Task: estimate the PBEsol result for YInNb2O8 [P2] (remark: doubtful: the cell and its end members may not have kept one structure).
Answer: InNbO4–YNbO4 mixing energy (P2/c endmembers as reference) 23.14 meV per atom